Computed values

When trigonal SrCa$_{3}$Al$_{3}$Si$_{5}$ [P3m1, trigonal] (pair: Al Si) is calculated with a learned potential, the cost of the cheapest exchange of two atoms by a learned potential, in cells that it relaxed and DFT didn't is -0.05 eV and the height of the lowest other order in the smallest cells, or in any if it lies clearly below the crystal, by a learned potential, in cells that it relaxed and DFT didn't is -2 meV per atom.
We ran a learned potential on monoclinic Mg$_{2}$HfZr$_{3}$N$_{6}$ [C2/m, monoclinic] (pair: Mg Zr) and found that its cost of the cheapest exchange of two atoms by a learned potential, in cells that it relaxed and DFT didn't is -0.51 eV and its height of the lowest other order in the smallest cells, or in any if it lies clearly below the crystal, by a learned potential, in cells that it relaxed and DFT didn't is -27 meV per atom.